{"formula": "In4GaAs3Sb2", "sg": "R3m", "case": "(11-20) surface, 6.6 Å film", "xc": "MACE-MPA-0 (machine-learned potential)", "γ_surf [J/m2]": 0.40}
{"formula": "NbSe₂H", "sg": "R3m", "xc": "PET-MAD-S 1.6+D3(BJ) (machine-learned potential)", "average volume per atom [Å3/atom]": 16.6}
{"formula": "GaBP₂", "sg": "P4̄m2", "case": "Se-for-P substitution, 1 out of 16", "xc": "DFT-PBEsol", "substitution energy [eV]": 1.03}
{"formula": "Y2Ni2Cu3", "sg": "C2/m", "case": "(100) surface, 4.4 Å film", "xc": "DFT (LDA)", "N(E) within ~0.2 eV of EF [states/eV per atom]": 0.463}
{"formula": "Pd6Pt2In", "sg": "Immm", "xc": "SevenNet-0 (machine-learned potential)", "shear sound speed (polycrystalline) [km/s]": 1.640, "elastic-constant Debye temperature TD [K]": 218.8}
{"formula": "Ga8Te3Se5", "sg": "Cm", "case": "sheet, 1 layer", "xc": "r2SCAN+rVV10", "remark": "doubtful", "ionization energy [eV]": 5.78}
{"formula": "SrNiCu₂", "sg": "R3m", "case": "(112̄0) surface plane, 4.1 Å thick film", "xc": "DFT-PBEsol", "workfunction [eV]": 3.82}
{"formula": "CdHgTe₂", "sg": "P2₁/c", "case": "neutral Te vacancy (site 2 of 2), 32-atom supercell, elemental reference states", "xc": "rVV10", "E_f [eV]": 1.21}
{"formula": "irarsite (IrAsS)", "sg": "P2₁3", "xc": "hybrid DFT (HSE06)", "average volume per atom [Å3/atom]": 16.1}
{"formula": "Cr₂AgSe₄", "sg": "I4₁/amd", "case": "Pd-for-Ag substitution, 1 out of 4", "xc": "DFT-PBEsol", "N(E) within ~0.4 eV of EF [states/eV per atom]": 0.429, "spin polarization near EF [%]": 53.15, "total spin magnetic moment of the cell [Bohr magnetons]": 20.64, "max. atomic spin moment ms [Bohr magnetons]": 2.796}
{"formula": "Mg3S2Se", "sg": "Cc", "case": "(010) surface, 12.2 Å film", "xc": "SCAN+rVV10", "ionization energy [eV]": 6.58}
{"formula": "Ti₃FeIr₂", "sg": "P4/mmm", "case": "(110) surface plane, 4.1 Å thick film", "xc": "DFT (r2SCAN)", "N(E) within ~0.2 eV of EF [states/eV per atom]": 1.015, "spin polarization near EF [%]": -9.59, "max. atomic spin moment ms [Bohr magnetons]": 2.732}